Calculated properties

Crystal, Space group, System, Functional, Result
NaAlSe2, I-42d, -, "a calculation of effective masses (r²SCAN on HSE06's structure, without spin-orbit coupling)", "averaged hole mass from the r2SCAN meta-GGA 1.12 m_e; conduction-band density of states effective mass 0.25 m_e; minimum directional electron effective mass 0.25 m_e; heaviest principal electron mass 0.26 m_e; energy of the next band above the CBM at the same k-point, relative to the CBM 0.70 eV; valence-band DOS effective mass 1.14 m_e"
NiAs-type vanadium phosphide, P63/mmc, -, r²SCAN+rVV10, maximum local moment m_max 1.09 Bohr magnetons; volume magnetization μ_0M 0.00 T; unsigned degree of spin polarisation at E_F 0.0 %; energy by which FM order is favored over the best competing order -47 meV per magnetic atom
CsCl-type iron rhodium, -, -, r2SCAN, TDDFT absorption depth at 30.4 nm 13.6 nm; TDDFT absorption depth at 58.4 nm 6.1 nm; reflectivity at 30.4 nm (TDDFT) 1.51 %; reflectivity at 58.4 nm (TDDFT) 14.5 %
scandium indium fluoride (ScInF6), R-3, -, r2SCAN, volume 15.6 A^3/atom
titanium telluride (Ti3Te), Pm-3n, -, r²SCAN+rVV10, hyperbolic window width ΔE 0.00 eV; metric chroma (C*) 2; L* 80; CIE a* 1; b* 2; lowest of the three principal plasma energies 3.55 eV
BiTaOF6, P21/m, -, HSE06, calculated band gap 5.97 eV
zinc beryllium chloride (ZnBe2Cl6), Ccce, -, r²SCAN+rVV10, static ε_r 5.0
Li8Sr2Cu3N5, Cmmm, -, r2SCAN, net magnetization 0.00 μ_B/atom
palladium chromium oxide (PdCrO2), R-3m, -, r2SCAN, net magnetization 0.00 μ_B/atom
CaAu2 intermetallic, I4/mmm, "wavelength: 633, thickness: 10", "PBE, for the best-conducting or the mean polarisation", lowest plasmon energy for the most conductive or the average polarisation 2.79 eV
barium copper arsenide (BaCu4As2), Cmmm, -, r²SCAN+rVV10, net magnetization 0.00 μ_B/atom
ReSi2CN3, R3m, -, r²SCAN+rVV10, calculated band gap 1.61 eV